{"compound": "monoclinic MgY₂F₈", "space_group": "C2/m", "system": "(110) facet, 11.0 Å thick layer", "method": "HSE", "surface energy γ [J/m2]": 1.02}
{"compound": "cubic Fe₃As", "space_group": "Pm-3m", "system": "(111) facet, 4.1 Å thick layer", "method": "HSEsol", "remark": "doubtful: it includes the strain energy of another functional's geometry", "surface energy γ [J/m2]": 1.53}
{"compound": "monoclinic BaCaZn", "space_group": "C2/m", "system": "(110) facet, 8.5 Å thick layer", "method": "r²SCAN", "surface energy γ [J/m2]": 0.44}
{"compound": "orthorhombic Mg₂Cd₃S₄Se", "space_group": "Imm2", "system": "(010) facet, 8.2 Å thick layer", "method": "r2SCAN+rVV10", "remark": "doubtful: it includes the strain energy of another functional's geometry", "surface energy γ [J/m2]": 0.61}
{"compound": "tetragonal CrMn₂Al", "space_group": "P4/mmm", "system": "(110) facet, 6.0 Å thick layer", "method": "GGA-PBEsol", "remark": "doubtful", "surface energy γ [J/m2]": 2.69}
{"compound": "tetragonal TaCu₂Al", "space_group": "P4/mmm", "system": "(110) facet, 10.1 Å thick layer", "method": "PET-OMat-S (machine-learned potential)", "surface energy γ [J/m2]": 1.78}
{"compound": "WPd2", "space_group": "Immm", "system": "(100) surface, 5.5 Å film", "method": "DFT-LDA", "remark": "doubtful: it includes the strain energy of another functional's geometry", "surface energy γ [J/m2]": 2.74}
{"compound": "CoPt2Ni", "space_group": "P4/mmm", "system": "(110) surface, 7.5 Å film", "method": "GGA-PBEsol", "surface energy γ [J/m2]": 2.49}
{"compound": "KTlCl4", "space_group": "I41/a", "system": "(001) surface, 11.3 Å film", "method": "WC", "surface energy γ [J/m2]": 0.09}
{"compound": "trigonal Ba₆NiCu", "space_group": "P-31c", "system": "(11-20) facet, 7.6 Å thick layer", "method": "BLYP", "remark": "doubtful: it includes the strain energy of another functional's geometry", "surface energy γ [J/m2]": 0.49}
{"compound": "tetragonal HfAuAg", "space_group": "P4/mmm", "system": "(110) facet, 5.0 Å thick layer", "method": "vdW-DF", "remark": "doubtful: it includes the strain energy of another functional's geometry", "surface energy γ [J/m2]": 1.17}
{"compound": "Sc3SiSe", "space_group": "P21/m", "system": "(001) surface, 15.1 Å film", "method": "HSE", "remark": "doubtful: it includes the strain energy of another functional's geometry", "surface energy γ [J/m2]": 0.82}
{"compound": "CrPd5Au6", "space_group": "Immm", "system": "(001) surface, 11.9 Å film", "method": "GGA-PBEsol", "remark": "not the ground state", "surface energy γ [J/m2]": 1.52}
{"compound": "NbW", "space_group": "P4/nmm", "system": "(001) surface, 6.5 Å film", "method": "PET-OMAD-S (machine-learned potential)", "surface energy γ [J/m2]": 2.83}
{"compound": "beta-osmium tetraphosphide", "system": "(001) facet, 18.7 Å thick layer", "method": "HSE", "remark": "doubtful: it includes the strain energy of another functional's geometry", "surface energy γ [J/m2]": 1.83}
{"compound": "trigonal ZrTi₃C₂S₂", "space_group": "P3m1", "system": "(11-20) facet, 8.1 Å thick layer", "method": "GGA-PBEsol", "surface energy γ [J/m2]": 2.46}
{"compound": "orthorhombic MgZn₂S₂Se", "space_group": "Imm2", "system": "(100) facet, 9.7 Å thick layer", "method": "rev-vdW-DF2", "remark": "doubtful: it includes the strain energy of another functional's geometry", "surface energy γ [J/m2]": 0.56}
{"compound": "MgAgCu2", "space_group": "I4/mmm", "system": "(100) surface, 5.8 Å film", "method": "PET-MAD-S 1.6 (machine-learned potential)", "surface energy γ [J/m2]": 1.24}
{"compound": "ScGe3", "space_group": "Cmcm", "system": "(001) surface, 3.8 Å film", "method": "GGA-PBEsol", "surface energy γ [J/m2]": 1.02}
{"compound": "Au5Zn4Al", "space_group": "P4/mmm", "system": "(110) surface, 8.9 Å film", "method": "GGA-PBEsol", "surface energy γ [J/m2]": 0.89}
{"compound": "tetragonal RhPt₂Al₃", "space_group": "P4/mmm", "system": "(110) facet, 4.1 Å thick layer", "method": "optB88-vdW", "remark": "doubtful: it includes the strain energy of another functional's geometry", "surface energy γ [J/m2]": 1.70}
{"compound": "rhombohedral PtNi₆", "space_group": "R-3m", "system": "(11-20) facet, 3.8 Å thick layer", "method": "PET-OMat-S (machine-learned potential)", "surface energy γ [J/m2]": 2.22}
{"compound": "tetragonal CaAlSi", "space_group": "I4₁md", "system": "(100) facet, 6.3 Å thick layer", "method": "r²SCAN", "surface energy γ [J/m2]": 1.02}
{"compound": "tetragonal Ir₂AuZn₃", "space_group": "P4/mmm", "system": "(110) facet, 8.7 Å thick layer", "method": "WC", "remark": "doubtful: it includes the strain energy of another functional's geometry", "surface energy γ [J/m2]": 1.75}
{"compound": "hexagonal Ba₃Sr₃Ca", "space_group": "P6₃/m", "system": "(0001) facet, 10.3 Å thick layer", "method": "vdW-DF-cx", "remark": "doubtful: it includes the strain energy of another functional's geometry", "surface energy γ [J/m2]": 0.53}
{"compound": "trigonal AgAuPdSn", "space_group": "P3m1", "system": "(11-20) facet, 7.7 Å thick layer", "method": "r2SCAN+D3(BJ)+SOC", "remark": "doubtful: it includes the strain energy of another functional's geometry", "surface energy γ [J/m2]": 1.00}
{"compound": "trigonal BaIrGaO₆", "space_group": "P312", "system": "(11-20) facet, 10.4 Å thick layer", "method": "HSE", "remark": "doubtful: it includes the strain energy of another functional's geometry", "surface energy γ [J/m2]": 0.50}
{"compound": "rhombohedral MgY₂CoO₆", "space_group": "R-3", "system": "(11-20) facet, 10.8 Å thick layer", "method": "r²SCAN", "remark": "doubtful: the reference from which the result counts may be unsound", "surface energy γ [J/m2]": 1.16}
{"compound": "rhombohedral BaLa₂Co", "space_group": "R3m", "system": "(11-20) facet, 6.1 Å thick layer", "method": "GGA-PBEsol", "surface energy γ [J/m2]": 0.72}
{"compound": "monoclinic MgAgF₄", "space_group": "P2₁/c", "system": "(001) facet, 8.1 Å thick layer", "method": "DFT-LDA", "surface energy γ [J/m2]": 0.83}
{"compound": "orthorhombic Co₃Ni", "space_group": "Pmmn", "system": "(100) facet, 4.0 Å thick layer", "method": "DFT-LDA", "remark": "doubtful: it includes the strain energy of another functional's geometry", "surface energy γ [J/m2]": 2.69}
{"compound": "hexagonal MnAu₃", "space_group": "P6₃/mmc", "system": "(0001) facet, 11.7 Å thick layer", "method": "LDA (VWN)", "remark": "not the ground state; doubtful: it includes the strain energy of another functional's geometry", "surface energy γ [J/m2]": 1.31}